Calculated properties

Formula; System; Functional; Remark; Bader charge of C (ground state) [e]; Bader charge of C (with the core hole, counting its charge) [e]; Adsorbate's gain of Bader electrons with the core hole (which overstates the charge transfer); Range of the initial-state C 1s shifts over the like atoms (highest less lowest) [eV]
(101)-oriented α-cristobalite SiO2 with a single-silanol surface concentration of 4.9 × 10¹⁴ cm⁻²; "C atom (in C7H13N2Zr; bonded to H, 2 C and Zr; one of 5 alike) of the adsorbed product of the step O-Zr(C5H5)(NMe2)2* + NH3 → O-Zr(C5H5)(NH2)(NMe2)* + HNMe2 (earlier: ZrCp(NMe2)3 binds at O-H and loses NMe2 as HNMe2), surface coverage 0.61 nm⁻²"; r2SCAN on r2SCAN+rVV10 geometries; the product may have lower forms; -0.24; -1.29; 0.10; 0.19